Simulation summary

According to r2SCAN, an O atom (bonded to 2 In and 2 Zn; 3.55 Å from the defect) at an O vacancy holding two H (charge +2; as one H on metal and a hydroxyl; the missing O was bonded to 3 In and 1 Zn; nearest metals In at 2.1 Å, In at 2.1 Å, In at 2.6 Å, Zn at 2.9 Å and In at 3.2 Å) in amorphous indium zinc oxide with an atomic In:Zn ratio of 2:1 (remark: such values missed their lab check; a learned potential made the glass) has a ¹⁷O quadrupole coupling constant (C_Q) of 2.57 MHz and a quadrupolar asymmetry of 0.52.

According to G0W0@ωB97X-D3(BJ)//ωB97X-D3(BJ), gaseous PtHMe(cod) (name: (1,5-cyclooctadiene)hydrido(methyl)platinum) (remark: not checked against measurements) has an IE of occupied level 1, numbered from the top with degenerate levels merged of 8.0 eV, an IE of occupied level 2, numbered from the top with degenerate levels merged of 8.9 eV, an IE of occupied level 3, numbered from the top with degenerate levels merged of 9.1 eV, an IE of occupied level 4, numbered from the top with degenerate levels merged of 9.2 eV, an IE of occupied level 5, numbered from the top with degenerate levels merged of 9.2 eV and an IE of occupied level 6, numbered from the top with degenerate levels merged of 11.4 eV.

At the r²SCAN+rVV10//rev-vdW-DF2 level, the dissociation of Ti(CH3)Cl3* into Ti(CH3)Cl2* and Cl* on the Al-terminated Al3Ti(110) surface precovered with 17.1 Al atoms/nm² (supercell area of 1.4 nm²) (remark: the same calculation in rev-vdW-DF2 missed its lab check on clean surfaces' barriers; DFT didn't follow the whole path) shows an E_a from the adsorbed reactant of 0.09 eV and a saddle-point energy with respect to the gaseous reactant of -0.34 eV.

At the rev-vdW-DF2 level, the band of the symmetric Mo-O stretch of O bonded to Mo and Rh (one mode per cell) at the reacting site before the step MoO2Cl* → MoO2* + Cl* (earlier: MoO2Cl2 dissociates at its bond to Cl) on clean (111) surface of rhodium (1.0 nm² surface cell) (remark: not checked against measurements) shows an IR band intensity per simulation cell (electric field along the surface normal) of 1.1 km/mol.

According to r2SCAN, Os solute in ruthenium monosilicide (RuSi) (Pm-3m, No. 221) (chemical potentials bounded by the elemental phases or spontaneous vacancy formation, competing compounds not considered) (remark: this method missed its lab check; may not be converged with the cell's size; this route is in doubt) has an activation energy for Si-vacancy-mediated diffusion at equilibrium under Ru-rich conditions, referenced to the most stable site of 5.68 eV and an equilibrium activation energy Q for diffusion via Si vacancies in the Si-rich limit, measured from its lowest-energy site of 6.49 eV.

According to r2SCAN, Cl_O in amorphous In-Ga oxide (In:Ga = 1:1) (O site, first coordination shell in the undefected structure: 2 Ga (1.84, 1.86 Å) + 1 In (2.08 Å)) (remark: a learned potential made the glass; not checked against measurements; one site in one model; a lower form exists; includes a lasting rearrangement of the glass) has a Fermi level, counted upwards from the conduction band minimum, at which the ion takes two electrons and parts into a neutral O vacancy and a distant ion (charge +1) of 0.60 eV.

According to r²SCAN with a full core hole, an O atom (neighbours Ga at 1.85 Å (which has 4 O), Ga at 1.94 Å (4 O), Ga at 2.00 Å (5 O), Zn at 2.13 Å (4 O); 3.28 Å from the defect) at an O vacancy (charge +2; the missing O was bonded to 2 Ga and 1 Zn; nearest metals Ga at 2.7 Å, Ga at 3.2 Å, Ga at 3.3 Å, Zn at 3.4 Å and Ga at 3.5 Å) in amorphous gallium zinc oxide with an atomic Ga:Zn ratio of 1:1 (remark: such values missed their lab check; a learned potential made the glass; includes a lasting rearrangement of the glass) has an O K-edge XANES onset shift (same atom, with defect minus without) of -0.08 eV and a shift of the intensity-weighted mean energy of the O K-edge absorption vs. the same atom with the defect absent of 0.52 eV.

According to r²SCAN on PBEsol geometries, Mg randomly substituted for Ru in ruthenium monoaluminide (RuAl) (Pm-3m, No. 221) (2.8 defects per 100 lattice sites, i.e. 6% of the Ru sublattice) has a density of states at the Fermi level of 0.70 states/(eV atom).

According to r2SCAN, an O atom (bonded to 1 In, 1 Ga and 2 Zn; 2.77 Å from the defect) at an O vacancy holding one H (charge +1; as H on metal; the missing O was bonded to 3 Ga; nearest metals Ga at 1.8 Å, Ga at 1.8 Å, Ga at 3.3 Å, Ga at 3.4 Å and Ga at 3.4 Å) in amorphous In-Ga-Zn-O (In:Ga:Zn = 1:3:2) (remark: not checked against measurements; a learned potential made the glass; without the cell's charged background, about 0.2 eV higher per unit of positive charge; with the core hole its sign may differ) has an O 1s binding energy shift without final-state effects, relative to the O average in the defect-free film of 0.64 eV and an initial-state ΔBE(O 1s) vs. the same atom without the defect of 0.15 eV.

According to optB88-vdW//rev-vdW-DF2, SiF2(CH3)2(ads) → SiF(CH3)2(ads) + F(ads) on the Pt(111) surface (remark: the same calculation in rev-vdW-DF2 missed its lab check) has an E_a from the adsorbed reactant of 1.25 eV and a saddle-point energy with respect to the gaseous reactant of 0.74 eV.

According to r²SCAN-D4/SMD//B3LYP-D4, the breaking of the Si-O bond in a cluster model of SiO2, Si(OSiH3)F2-OSiH3, on reaction with F⁻ in the aqueous phase (no added explicit waters, c(etchant) = 1 mol dm⁻³, via an associative pathway) (remark: this method missed its lab check; the change with temperature is unreliable; rough, as its top isn't a saddle; with so few waters the barrier may be far off) has a log10 of the Eyring rate constant per bond (s⁻¹) at 80 °C and 1 M etchant of -4.5.

According to r²SCAN+rVV10, the band of the O-H stretch of OH bonded to Hf and La (one mode per cell) at the reacting site after the step O-H* + O-HfCl3* → (O)2HfCl2* + HCl (earlier: HfCl4 binds at O-H and loses Cl as HCl) on hydroxylated hexagonal La2O3(0001), with 10.0 OH per nm² (1.2 nm² cell) (remark: not checked against measurements; one of several forms of this termination; the product may have lower forms) has an IR band intensity per simulation cell (electric field along the surface normal) of 12 km/mol.

At the r²SCAN+rVV10 on rev-vdW-DF2 geometries level, an ordered monolayer of the alcohol C10H5F17O (R-OH → RO* + ½ H2, R = 1H,1H,2H,2H-perfluorodecyl) on (110) face of bare molybdenum (2.86 × 10¹⁴ molecules/cm², 1 per cell) (remark: this kind of calculation missed its lab check; such changes were mostly too negative) shows a change in work function after coating (Δφ) of -0.74 eV.

At the rev-vdW-DF2 level, Al(C2H5)2Cl on Al/Cu-terminated η2-CuAl(001) (axis setting b < c < a) shows a minimum bond length from adsorbed-species aluminum to surface copper of 2.38 angstrom, a shortest adsorbate-surface Al-Al bond length of 2.68 angstrom, a minimum bond length from adsorbed-species carbon to surface aluminum of 2.24 angstrom, a minimum bond length from adsorbed-species chlorine to surface aluminum of 2.38 angstrom, a d_max(Al-C) within the adsorbate of 2.16 angstrom and an internal C-C bond length of the adsorbate of 1.54 angstrom.

At the HSE06 ΔSCF on r²SCAN+rVV10 geometries level, a C atom (bonded to 3 H and C; 2.3 Å above the adsorbate-free surface's top heavy atom) of intact adsorbed SiH2(NHtBu)2 on bare β-Si3N4(0001) (coverage 0.67 per nm²) (remark: its lab check passed, but had no case like this; the surface is metastable, as it has a lower form; partly dissociated, with a bond stretched by over 18%; at best metastable, as a reacted form is lower) shows a C 1s binding energy (referenced to the vacuum level of the adsorbate-free surface, calibrated to one measured line) of 289.65 eV.

According to ωB97M-V//PBE0-D3(BJ), the gas-phase reaction NiCl2(AsH3) → NiCl2 + AsH3 (remark: this method missed its lab check) has a ΔG_r at 500 K and 1 bar of 2 kJ mol⁻¹ and a ΔG_r at 700 K and 1 bar of -22 kJ mol⁻¹.

At the HSE06 + one-dimensional multiphonon theory level, a defect pair of a substitutional P impurity at the C site and H in an interstitial position (P_{C}–H_{i}) in 4H-carborundum (quasi-cubic (k) C site, total magnetic moment 1 μB for q = +1 and 0 μB for q = 0, metastable configuration for q = +1) (remark: one charge is never the lowest (negative U); near or past the s-wave limit, so it only shows fast capture; such values missed their lab check badly, and real capture can be far faster) shows a direct non-radiative multiphonon capture cross-section for holes at room temperature, defect initially in charge state 0 of 3.7e-14 cm², a direct non-radiative multiphonon capture cross-section for holes at 150 K, defect initially in charge state 0 of 5.3e-14 cm², a direct non-radiative multiphonon capture cross-section for holes at 450 K, defect initially in charge state 0 of 2.9e-14 cm², a C_p (300 K, direct multiphonon capture, defect charge q = 0 before capture) of 3.4e-07 cm³/s and an activation energy of the hole capture cross section near 300 K for charge state 0 of -0.01 eV.

At the HSE06 level, an Al atom (bonded to 4 O at 1.75 to 1.91 Å and 1 F at 1.87 Å; bonded to the added F; 2.2 Å into the amorphous Al2O3 from the interface) at an O vacancy with added F (charge +1; 1.8 Å into the amorphous Al2O3 from the interface) in a stack of non-crystalline Al2O3 layer over a non-crystalline In3GaZn2O8 underlayer (remark: one small model of the interface; includes a wider rearrangement of the stack) shows a ground-state IAO charge of Al of 1.35 e.

At the RPBE level, a single In adatom at a close-packed step of fcc Co(100) (remark: the same calculation in r2SCAN+rVV10 missed its lab check on metal adatoms) shows an adsorption energy at the step foot, relative to the free atom (negative = bound) of -2.877 eV.

According to ωB97M-V//ωB97X-D3(BJ), the gas-phase protonolysis Al(CH3CH(CH3)O)(CH3)I + HI → Al(CH3CH(CH3)O)I2 + CH4 has a κ_Eck at 100 °C for the highest-lying TS of 1.5, a κ_Eck at 200 °C for the highest-lying TS of 1.3, a κ_Eck at 300 °C for the highest-lying TS of 1.2 and a κ_Eck at 400 °C for the highest-lying TS of 1.1.

At the B3LYP-D4/C-PCM level, the first transition state in the aqueous cleavage of the Si-O bond of Si(CH3)F2-OSiH3 (a cluster model of a low-k organosilicate) by F⁻ (3 further explicit waters, etchant at 1 mol/L, associative path; at this point: Si-F forms) shows a silicon–oxygen separation along the bond to the leaving group of 1.625 angstrom, an absolute value of the imaginary frequency of 127 1/cm, a r(Si–F, forming) of 2.358 angstrom and an attack angle relative to the bond to the leaving group of 81 deg.

At the ωB97M-V/SMD//B3LYP-D4 level, the second transition state in the aqueous cleavage of the Si-O bond of Si(CF3)(OH)2-OSiH3 (a cluster model of a low-k film or a silane's monolayer) by water (3 further explicit waters, in pure water, associative path; at this point: H transfer) shows a Wiberg bond index of the Si–O bond to the leaving group of 0.66, a partial charge on the central Si from IAO population analysis of 1.75 e and a leaving O atom charge (IAO) of -1.02 e.

According to r²SCAN+rVV10, a surface Ge atom (bonded to H and 3 Ge; 0.4 Å below the adsorbate-free surface's top heavy atom) beside the adsorbed product of the step H2S → SH* + H* (H2S dissociates at a bond to H) on unpassivated germanium (100) in the p(2×2) tilted-dimer structure (at a coverage of 0.78/nm²) (remark: the product may have lower forms) has an interatomic distance between bonded Ge and H atoms of 1.54 angstrom, a shortest Ge–Ge bond length of 2.46 angstrom and a maximum bond distance r_max(Ge–Ge) of 2.51 angstrom.

According to r2SCAN, an O atom (bonded to 2 In and 1 Ga; 3.34 Å from the defect) at an O vacancy (charge 0; the missing O was bonded to 2 In and 2 Ga; nearest metals Ga at 1.5 Å, In at 1.8 Å, In at 2.2 Å, Ga at 2.5 Å and Ga at 3.7 Å) in amorphous In-Ga oxide (In:Ga = 1:2) (remark: such values missed their lab check; a learned potential made the glass) has a ¹⁷O quadrupole coupling constant (C_Q) of 4.82 MHz and a quadrupolar asymmetry of 0.29.